Calculated properties

Task: estimate the HSE06 on r2SCAN+rVV10 geometries result for a free-standing (010) film of 6 cation layers cut from polar orthorhombic (Pca21) Hf0.5Zr0.5O2 (polar axis c, Hf and Zr in alternate planes, with 1 H2O taken up on each face per 27 Å² cell) (remark: not checked against measurements).
Answer: relative energy ΔE taking the bulk m-phase (P21/c) and isolated H2O at 0 K as zero 281.8 meV per cation and E(parent bulk) − E(monoclinic P21/c bulk) 66.5 meV per cation

Q: What does PBEsol on r2SCAN+rVV10 geometries give for an m-HfO2 (-101) slab in vacuum (P21/c, 8 cation layers) (3 H2O(ads) per side per cell, cell area 35 Å²) (remark: not checked against measurements)?
A: The relative energy ΔE taking the bulk m-phase (P21/c) and isolated H2O at 0 K as zero is -95.8 meV per cation.

Task: estimate the LDA on r2SCAN+rVV10 geometries result for a free-standing (211) film of 5 cation layers cut from antipolar orthorhombic (Pbca) ZrO2 (indexed on a 10.1 × 5.3 × 5.1 Å cell, with 4 H2O taken up on each face per 91 Å² cell) (remark: not checked against measurements).
Answer: relative energy ΔE taking the bulk m-phase (P21/c) and isolated H2O at 0 K as zero 84.1 meV per cation and E(parent bulk) − E(monoclinic P21/c bulk) 26.4 meV per cation